First-principles data

* cubic BaMgFeH6 (F-43m): PBE formation energy from the elements -0.24 eV atom⁻¹
* cubic Mo (Fm-3m): PBE DOS within ~0.2 eV of EF 1.331 states/eV per atom, average Fermi velocity 5.207 10⁵ m/s
* B2NAs (P-6m2): LDA formation energy from the elements 0.63 eV atom⁻¹
* Al2B3N5 (R3m), on the lattice of Sb2B3N5: PBEsol average nearest-neighbour interatomic distance 1.660 Å, mean distance between the Al site and its first-shell neighbors 1.955 Å
* monoclinic ordered Hf0.75Zr0.25N (C2/m), [010] axis strained uniaxially by -3%: PET-OMat-S (machine-learned potential) E_strain 10.85 meV per atom, longitudinal stress in uniaxial tension (+) or compression (−) -10.26 GPa
* orthorhombic CdSn4SSe4 (Imm2): PBEsol atomic volume 26.2 A^3/atom
* hexagonal WReS4 (P-6m2), P = 4 GPa: rev-vdW-DF2 atomic volume 16.6 A^3/atom
* W2MoGe3Si3 (Cm), +1.5% uniaxial strain along [001], other dimensions held: PBE DOS within ~0.2 eV of EF 0.157 states/eV per atom, E_strain 4.122 meV per atom, longitudinal stress in uniaxial tension (+) or compression (−) 5.763 GPa
* cubic NiFe (Pm-3m): PBEsol crystal density 8.596 g/cc, average nearest-neighbour interatomic distance 2.431 Å, a 2.807 Å, average distance from the Fe site to its 8 nearest neighbors 2.431 Å; vs measured: NiFe (tetrataenite, P4/mmm): density 8.275 g/cm³ (calculated from cell)
* rock-salt TiC: PBE crystal density 4.886 g/cc, average nearest-neighbour interatomic distance 2.167 Å, a 4.334 Å, average distance from the Ti site to its 6 nearest neighbors 2.167 Å; vs measured: density 4.93 g/cm³ (fcc), a = 4.329 Å (face-centred cubic)
* monoclinic ordered Zr0.5Hf0.5O2 (P21/c), [001] axis strained uniaxially by -1.5%: MACE-MPA-0+D3(BJ) (machine-learned potential) wavenumber of the lowest-lying optical phonon at the Brillouin zone centre (negative if imaginary) 84.13 cm-1
* Si5GeN8 (Cc), -0.8% uniaxial strain along [100]: GFN1-xTB (tight binding) CBM effective mass 1.07 mₑ
* orthorhombic AgCuHgI4 (P222): GFN1-xTB (tight binding) wavenumber of the lowest-lying optical phonon at the Brillouin zone centre (negative if imaginary) 43.02 cm-1
* orthorhombic ordered Hf0.5Zr0.5N (Pmma), (010) plane strained biaxially by -3.6%: r²SCAN a 5.256 Å, b-axis lattice constant 3.229 Å, cell parameter along the c axis 5.277 Å, crystal density 11.04 g/cc, average nearest-neighbour interatomic distance 2.195 Å, shortest Zr nearest-neighbour distance 2.197 Å
* monoclinic Ge3Bi2Se3Te3 (C2/m): PBE crystal density 6.422 g/cc, average nearest-neighbour interatomic distance 2.869 Å, a 13.09 Å, b-axis lattice constant 6.070 Å, cell parameter along the c axis 8.534 Å, lattice angle β of the conventional cell 106.8 °
* monoclinic CuInBr2I2 (P2/m): MACE-MPA-0+D3(BJ) (machine-learned potential) wavenumber of the lowest-lying optical phonon at the Brillouin zone centre (negative if imaginary) -47.34 cm-1